Computed values

Calculations on ZrW₂O₈ (P3̄m1, #164) with DFT-LDA (remark: doubtful: it includes the strain energy of another functional's geometry) yield a formation energy of -2.69 eV/atom.
With GGA-PBEsol, we obtain for Ag5Au3 (Pmm2) a formation energy of -0.03 eV/atom.
Calculations on RbMgSb (P4/nmm, #129) with HSEsol+SOC yield a mean electron effective mass of 0.28 m_e.
With BEEF-vdW, we obtain for the (10-10) surface of LaCuGa (P-62m) (12.2 Å film) a density of states within about 0.2 eV of the Fermi level of 0.778 states/eV per atom.
Calculations on a neutral molybdenum-site vacancy (site 3 of 4) in W₂Mo₇Pt₃ (Pm, #6) (24-atom host supercell) with GGA-PBEsol yield a density of states within about 0.4 eV of the Fermi level of 0.875 states/eV per atom.
With DD-PBE0, we obtain for KAuSeS (I4/m, #87) a calculated band gap of 1.94 eV.
With HSE06 hybrid DFT, we obtain for Co₃Pt₂Ni₄ (C2/m, #12) a calculated band gap of 0.00 eV.
Calculations on Cu₄C₄N₄Se₃S (Cm, #8) with HSE06 hybrid DFT yield a density of 3.289 g/cm³, a mean distance to the nearest neighbour of 1.507 Å, a lattice constant a of 23.36 Å, a lattice constant b of 4.048 Å, a lattice constant c of 7.021 Å and a β of the conventional cell of 107.4 °.
With SevenNet-0 (machine-learned potential), we obtain for Cs₂LaBiSe₄ (P2/m, #10) a formation energy of -1.32 eV/atom.
With DFT-LDA, we obtain for the MoSi2-type Au₂Al (100) surface (I4/mmm, #139) (slab thickness = 8.3 Å) (remark: doubtful: it includes the strain energy of another functional's geometry) a surface energy of 1.49 J/m2.
Calculations on Bi₂SSeTe (Pm, #6) with HSEsol yield a calculated band gap of 0.73 eV.
Calculations on the (11-20) surface of La2AsSb (P63/mmc) (4.4 Å film) with HISS (remark: doubtful: this k-mesh is coarse for a metal) yield an electron affinity of 2.82 eV.
With r2SCAN meta-GGA, we obtain for a neutral O vacancy in La4In2O (I4/mmm) (35-atom cell, from the pure elements) a formation energy of 6.32 eV.
With r2SCAN meta-GGA, we obtain for the SrMgLaIn (110) surface (F4̄3m, #216) (slab thickness = 11.2 Å) a density of states within about 0.2 eV of the Fermi level of 0.797 states/eV per atom.
Calculations on Sr₅TaSb₃O₁₅ (P3m1, #156) with MACE-MPA-0 (machine-learned potential) yield a volume of 13.9 Å³/atom.
With WC, we obtain for PtAg₃ (Pm3̄m, #221) a density of states within about 0.4 eV of the Fermi level of 0.361 states/eV per atom.
With HISS, we obtain for the Nb₄W₃Mo₄ (110) surface (C2/m, #12) (slab thickness = 13.3 Å) a density of states within about 0.2 eV of the Fermi level of 0.505 states/eV per atom.
Calculations on Ti₅B₆ (Cmmm, #65) with HSE06 hybrid DFT (remark: doubtful: the average over energy may be far from the value at the Fermi level itself, and can even change the other way) yield a density of states within about 0.4 eV of the Fermi level of 0.301 states/eV per atom.
Calculations on a lead dopant on a germanium site in GeCu₂O₄ (C2/c, #15) (substitution level 1/4) with HSE06 hybrid DFT yield a calculated widest gap near the Fermi level of 1.795 eV, a calculated gap between filled and empty levels of 1.795 eV, a net spin moment of the cell of 0.000 μB and a largest spin moment on one atom of 0.764 μB.
Calculations on the Hf₄SbAs₂P (112̄0) surface (P6̄m2, #187) (slab thickness = 7.5 Å) with GGA-PBEsol yield a work function of 4.17 eV.
Calculations on the (110) surface of Nb8W (I4/mmm) (20.8 Å film) with GAM yield a work function of 4.39 eV.
Calculations on the KBaSb (112̄0) surface (P6₃/mmc, #194) (slab thickness = 11.9 Å) with MS2 yield an ionization energy of 2.62 eV.
Calculations on an yttrium dopant on a vanadium site in α-V₂O₅ (Pmmn, #59) (substitution level 1/8) with optB88-vdW yield a net spin moment of the cell of 0.000 μB and a largest spin moment on one atom of 0.174 μB.
With SCAN+rVV10, we obtain for a neutral hydrogen interstitial defect in MnCr₂GeS₆ (R3, #146) (30-atom host supercell) a calculated widest gap near the Fermi level of 0.262 eV and a calculated gap between filled and empty levels of 0.000 eV.